Simulation summary

Compound	Symmetry	System	Method	Remark	Result
amorphous Ga-Zn mixed oxide with a molar Ga-to-Zn ratio of 1:5	-	Zn atom (neighbours O at 1.90, 1.92 and 2.00 Å; H at 1.69 Å; nearest metal Zn at 2.77 Å; 1.69 Å from the defect) at interstitial H (charge -1; as H on metal; nearest metals Zn at 1.7 Å, Ga at 1.8 Å, Zn at 2.2 Å, Zn at 3.0 Å and Zn at 3.1 Å)	HSE06 on r2SCAN geometries	such values missed their lab check; a learned potential made the glass; usually not the lowest form at this charge	zinc-67 quadrupolar coupling C_Q 18.3 MHz; EFG asymmetry parameter η 0.63
ordered Hf<sub>0.5</sub>Zr<sub>0.5</sub>O<sub>2</sub>	Pc	C–Al complex (CO–AlHf), polar orthorhombic phase, Hf and Zr in alternate (001) planes, charge 0, spin 1/2, on the O site with 2 Hf and 1 Zr at a mean 2.11 Å, about C1 symmetry, nucleus: C with 1 O at 1.47 Å, 1 Al at 1.93 Å and 1 Zr at 2.31 Å, part of the defect and with the most spin	PBEsol on HSE06 geometries	-	carbon-13 contact hyperfine coupling 64.8 MHz; dipolar ¹³C hyperfine coupling constant T (A∥ = a<sub>iso</sub> + 2T) 61.5 MHz; N↑ − N↓ in the atom's Voronoi cell 0.693 electrons
AlSc	Pm-3m	Re dopant on an Al site (ReAl)	PBEsol on r2SCAN geometries	not checked against measurements	solution energy of Re relative to bulk Re and bulk Al -0.03 eV
ligand loss from adsorbed Al(CH<sub>3</sub>CH(CH<sub>2</sub>)CH<sub>3</sub>) yielding one Al adatom and adsorbed CH<sub>3</sub>CH(CH<sub>2</sub>)CH<sub>3</sub> on Al-terminated Ni<sub>2</sub>Al<sub>3</sub>(10-11)	-	-	harmonic transition-state theory on optB88-vdW//rev-vdW-DF2	the same calculation in rev-vdW-DF2 missed its lab check on barriers	log10 of the rate constant of the forward reaction in s⁻¹ at 200 °C 3.2; log10 of the rate constant of the forward reaction in s⁻¹ at 300 °C 4.9; log10 of the rate constant of the forward reaction in s⁻¹ at 400 °C 6.1; log10 k<sub>b</sub> (s⁻¹ per site, unit coverages) at 300 °C 2.6
periclase (magnesia)	-	vacancy–Ga complex (VMg–GaMg), charge +1, spin 1, about C2v symmetry, nucleus: Ga with 6 O at 1.97 to 2.10 Å, part of the defect, 3.57 Å from the atom with the most spin	DD-PBE0 on HSE06 geometries	-	⁶⁹Ga quadrupole coupling constant -7.10 MHz; N↑ − N↓ in the atom's Voronoi cell -0.001 electrons
diffusion of the pair of substitutional Co and a vacancy on Ni sites along the Σ3 (111)[1-10] symmetric tilt grain boundary in CsCl-type NiAl	-	-	DFT-PBEsol	not checked against measurements	segregation energy of the defect from the NiAl lattice interior (negative = trapped at the boundary) -0.17 eV
amorphous In-Ga-Zn oxide (In:Ga:Zn = 3:2:1)	-	O atom (bonded to 3 In and 1 Ga; 3.06 Å from the defect) at an O vacancy holding one H (charge +1; as H on metal; the missing O was bonded to 1 In, 1 Ga and 2 Zn; nearest metals In at 2.0 Å, Zn at 2.1 Å, Zn at 2.3 Å, Ga at 2.5 Å and In at 3.6 Å)	HSE06 on r2SCAN geometries	such values missed their lab check; a learned potential made the glass; includes a lasting rearrangement of the glass	nuclear quadrupole coupling constant C_Q of ¹⁷O 3.11 MHz
H<sub>3</sub>O⁺-promoted hydrolysis of the Si–N bond of the Si3N4 model cluster Si(OH)<sub>3</sub>-NHSiH<sub>3</sub> in water	-	without additional explicit water molecules, etchant 1 mol L⁻¹, associative route	PBE0-D3(BJ)/SMD//B3LYP-D4	this method missed its lab check; with so few waters the separated reactants lie too high, so the etchant seems too reactive	relative Gibbs energy of the pre-reactive complex (25 °C, separated reactants as zero) -37.9 kJ mol⁻¹; G(adduct intermediate) − G(separated reactants) at 25 °C -27.3 kJ mol⁻¹; relative free energy of TS2 at 25 °C (Si-N cleavage, separated reactants taken as zero) 22.3 kJ mol⁻¹; Gibbs energy ΔG of the post-reactive complex relative to the reactants at infinite separation (25 °C) -92.8 kJ mol⁻¹
α-gallium(III) nitride	-	Mg–Fe complex (MgGa–FeGa), charge -1, Cs symmetry, local vibrational mode: the 3rd highest of 3, in a phonon gap	DFT-r2SCAN	its lab check passed, but had no case like this	wave number within the harmonic approximation 364 cm^-1; harmonic frequency with ²⁶Mg replacing ²⁴Mg at the defect's Mg site 359 cm^-1
Se-In-In-S-S-In-In-Se (bottom to top) In<sub>2</sub>SSe bilayer of GaSe-type layers in AbbA BaaB stacking	-	stacking notation starts at the bottom, capitals mark anions	rev-vdW-DF2	not checked against measurements	absolute VBM position (referenced to the vacuum above) -5.987 eV; conduction band edge E<sub>c</sub> relative to the vacuum level on the upper side -4.823 eV
SiCl3CH3 adsorbed on Si/Ti-terminated C54-TiSi2(131) (axes a < b < c)	-	-	rev-vdW-DF2	this method missed its lab check on binding energies	Gibbs free energy change on adsorption (harmonic) at 200 °C and 10 Pa 0.27 eV; Gibbs free energy change on adsorption (harmonic) at 300 °C and 10 Pa 0.51 eV; Gibbs free energy change on adsorption (harmonic) at 400 °C and 10 Pa 0.75 eV
amorphous In-Zn oxide (In:Zn = 5:1)	-	O atom (bonded to 4 In; 3.56 Å from the defect) at an O vacancy holding two H (charge +2; as one H on metal and a hydroxyl; the missing O was bonded to 3 In; nearest metals In at 2.0 Å, In at 2.3 Å, In at 2.7 Å, Zn at 2.8 Å and In at 3.5 Å)	DFT-r2SCAN	such values missed their lab check; a learned potential made the glass	nuclear quadrupole coupling constant C_Q of ¹⁷O 2.11 MHz; EFG asymmetry parameter η 0.53
amorphous In-Ga mixed oxide with a molar In-to-Ga ratio of 2:1	-	Ga atom (bonded to 4 O; 3.99 Å from the defect) at an O vacancy (charge 0; the missing O was bonded to 1 In and 2 Ga; nearest metals Ga at 1.5 Å, In at 2.1 Å, Ga at 2.1 Å, In at 3.0 Å and In at 3.5 Å)	HSE06 on r2SCAN geometries	such values missed their lab check; a learned potential made the glass	⁷¹Ga QCC (C_Q) 23.8 MHz
amorphous Ga-Zn mixed oxide with a molar Ga-to-Zn ratio of 1:2	-	O atom (neighbours Zn at 1.94 Å (which has 4 O), Zn at 1.99 Å (4 O), Zn at 2.00 Å (4 O), Zn at 2.00 Å (4 O)), quenched sample no. 2, free of defects, convolved with a 1 eV broadening function, energies calibrated on the observed peak of ZnO	LAK with a full core hole on r2SCAN geometries	not checked against measurements; a learned potential made the glass	X-ray absorption cross-section σ at O K-edge peak 1 of 2 1.35 Mb; O K-edge absorption cross section at the 2nd of 2 peaks 0.43 Mb
cyclo[CH<sub>2</sub>CH<sub>2</sub>CH<sub>2</sub>CH<sub>2</sub>CH]* → cyclo[CH<sub>2</sub>CH<sub>2</sub>CH<sub>2</sub>CHCH]* + H* on Cu(111)	-	-	optB88-vdW//rev-vdW-DF2	not checked against measurements	reaction energy for separately adsorbed reactants and products -0.11 eV
amorphous In-Ga mixed oxide with a molar In-to-Ga ratio of 1:5	-	O atom (bonded to 3 Ga; 3.29 Å from the defect) at an O vacancy (charge +2; the missing O was bonded to 1 In and 2 Ga; nearest metals In at 2.3 Å, Ga at 2.5 Å, Ga at 2.9 Å, Ga at 3.1 Å and Ga at 3.3 Å)	DFT-r2SCAN	such values missed their lab check; a learned potential made the glass; includes a lasting rearrangement of the glass	nuclear quadrupole coupling constant C_Q of ¹⁷O 5.41 MHz; EFG asymmetry parameter η 0.27
O vacancy with added 2 H near the interface of SiO2 on Si(001) (model 2)	-	d<sub>int</sub> = 0.2 Å (in a-SiO<sub>2</sub>, from interface #1)	TASK	one site in one model; one charge is only metastable; the same calculation in HSE06 missed its lab check	trap energy E<sub>T</sub> − E<sub>V</sub> for the +2/+1 transition, referenced to the Si valence band -0.63 eV; trap energy E<sub>T</sub> − E<sub>V</sub> for the +2/0 transition, referenced to the Si valence band -1.50 eV; trap energy E<sub>T</sub> − E<sub>V</sub> for the +1/0 transition, referenced to the Si valence band -2.36 eV
hydrogen-passivated Si(100)-2×1 surface with one hydrogen atom on each dimer atom	-	etch step (*Si)2(*SiH)Si• + C2F6(g) → (*Si)2(*SiH)SiF + CF3(CF2)(g) (the dangling bond taking F from C2F6), simulation cell of 1.18 nm²	rev-vdW-DF2//r2SCAN+rVV10	not checked against measurements	initial-state adsorption energy E<sub>ad</sub> (negative for binding) -0.23 eV; net energy change from isolated reactants to isolated products -0.43 eV; energy of the adsorbed products relative to the separated reactants -0.64 eV; desorption energy of the gas-phase product 0.21 eV
reaction Ni(EtCp)2(g) + Si2H6(g) → NiSi2(s) + 2 cyclo[C(CHCH3)CHCHCHCH](g) + 4 H2(g)	-	-	ωB97M(2) with measured sublimation enthalpies and rev-vdW-DF2's formation energy of the solid	the same calculation in ωB97M-V missed its lab check	ΔH<sub>rxn</sub>(298 K) 0.86 eV
a bilayer of ZrSSe (S-Zr-Se from the bottom) on GaSe in AbbA CaB stacking	-	sites lettered from the bottom, anions in capitals, strained to a common lattice	r2SCAN+rVV10	not checked against measurements	calculated band-gap energy 0.84 eV
cubic BAs	F-43m	interstitial H, net spin 0 μB at charge +1 and 1 μB at charge 0	HISS	such values missed their lab check	relaxation energy in charge state +1, from the equilibrium geometry of charge state 0 0.25 eV; Huang–Rhys factor S for relaxation in charge state +1 from the geometry of charge state 0 8.3; effective vibrational energy ħΩ of the charge +1 state along the +1/0 configuration coordinate 30 meV; relaxation energy in charge state 0, from the equilibrium geometry of charge state +1 0.32 eV; Huang–Rhys factor S for relaxation in charge state 0 from the geometry of charge state +1 10; effective vibrational energy ħΩ of the charge 0 state along the +1/0 configuration coordinate 31 meV
antipolar orthorhombic (Pbca) HfO2 with S on 3.12% of the anion sites	-	stress-free, Hf32O62S2 cell	HSE06 on r2SCAN+rVV10 geometries	not checked against measurements	calculated band-gap energy (counting any defect levels) 4.88 eV
tantalum disilicide (TaSi<sub>2</sub>)	P6<sub>2</sub>22	free-standing 1.31 nm thick (0001) film, conduction along [11-20] at 300 K, 6 atomic planes thick	PBEsol on rescaled r2SCAN geometries	not checked against measurements	width-normalized ballistic conductance 9.50 G₀/nm; area-specific ballistic conductance G<sub>bal</sub>/A 0.563 ×10¹⁵ S/m²; ballistic conductance per unit area relative to bulk 1.51; relative conductivity σ/σ<sub>bulk</sub> (constant-τ approximation, same τ for both) 1.19
amorphous Al<sub>2</sub>O<sub>3</sub>/amorphous In<sub>3</sub>GaZn<sub>2</sub>O<sub>8</sub> heterostructure	-	Zn atom (bonded to 3 O at 1.92 to 2.06 Å, 1 Zn at 2.44 Å and 1 In at 2.95 Å; 1.5 Å from the defect's centre; 5.4 Å into the amorphous In3GaZn2O8 from the interface) at an O vacancy (charge 0; 5.2 Å into the amorphous In3GaZn2O8 from the interface) in a stack	r2SCAN ΔSCF on HSE06 geometries	atoms' shifts narrowly missed their lab check; one small model of the interface	Zn 2p chemical shift from the average binding energy in the bulk-like region of the amorphous In<sub>3</sub>GaZn<sub>2</sub>O<sub>8</sub> in the absence of the defect 0.17 eV
single Fe atom adsorbed on monolayer MoTe<sub>2</sub>	-	-	transition-state theory on r2SCAN+rVV10	this method missed its lab check on barriers; assumes that the spin changes freely along the path	hopping rate per path in the easiest direction at 25 °C 1900 s⁻¹; hopping rate per path in the easiest direction at 100 °C 200000 s⁻¹; hopping rate per path in the easiest direction at 250 °C 4.1e+07 s⁻¹; hopping rate per path in the easiest direction at 400 °C 7.8e+08 s⁻¹
wurtzite AlN doped with 25% Dy on the cation sites	-	stress-free, one Al<sub>36</sub>Dy<sub>12</sub>N<sub>48</sub> SQS, most favourable unconstrained ferroelectric reversal path identified in a cell of 48 f.u.	DFT-PBEsol	not checked against measurements	ferroelectric switching energy barrier 61.0 meV per formula unit
Ir(EtCp)(chd) adsorbed on Ir(100)	-	chd: 1,3-cyclohexadiene	rev-vdW-DF2	an adsorbed state has a lower form, perhaps behind a barrier	zero-point energy change on adsorption (ΔZPE) -0.04 eV; adsorbate net charge from Bader charge analysis 0.27 e; work-function difference between the surface with and without the adsorbate, one adsorbate per 1.86 nm² -1.39 eV; harmonic ν<sub>max</sub> of the adsorbate 3130 cm^-1
gas-phase dissociative ionization e⁻ + YEt2(NH2) → YEt(NH2)⁺ (rearranged) + C2H5 + 2 e⁻	-	-	B2GP-PLYP-D3(BJ)//ωB97X-D3(BJ)	not checked against measurements	0 K thermochemical threshold energy 7.95 eV
rutile germania	P4<sub>2</sub>/mnm	Hg dopant on a Ge site (HgGe), charge 0, spin 1, about D2h symmetry, nucleus: O with 2 Ge at 1.84 Å and 1 Hg at 2.06 Å, 2.06 Å from the atom with the most spin, mean of 2 alike	r2SCAN on HSE06 geometries	-	¹⁷O quadrupole coupling constant 8.98 MHz; N↑ − N↓ in the atom's Voronoi cell 0.181 electrons
ZrSSe-on-ZrS<sub>2</sub> bilayer, AbC BcA stacked, with the ZrSSe layer ordered Se-Zr-S upward	-	stacking written from the bottom layer up, anion sites capitalized, lattice mismatch fully accommodated by strain	r2SCAN+rVV10	not checked against measurements	zone-center VBM energy with the top-side vacuum level set to zero -6.141 eV; layer-resolved VBM weight (layer 1, numbered bottom to top) 0.00 %; layer-resolved VBM weight (layer 2, numbered bottom to top) 100 %; M-point conduction-band minimum (CBM) measured from the upper-surface vacuum level -5.262 eV; contribution of layer 1 from the bottom to the conduction band minimum 49 %; contribution of layer 2 from the bottom to the conduction band minimum 51 %
AlN(0001) with a 3:4 ratio of adsorbed F to top-layer Al	-	Cl atom (bonded to Si) of intact adsorbed SiCl4, coverage 1.00 × 10¹⁴ cm⁻²	PBEsol ΔSCF on r2SCAN+rVV10 geometries	its lab check passed, but had no case like this; the slab has an unscreened polarization field; the slab's own field lowers the top's lines by roughly 0.55 eV against the substrate's; at best metastable, as a reacted form is lower; a bond of the surface opens	E<sub>B</sub>(Cl 2p3/2) (adsorbate-free surface E<sub>vac</sub> = 0, calibrated to one experimental line) 206.94 eV
an extra Ta atom in amorphous Ta39Al14N47	-	relaxed from the largest voids, mean over sites	PBEsol on r2SCAN geometries	not checked against measurements; a learned potential made the glass	dissolution energy relative to bulk Ta 0.98 eV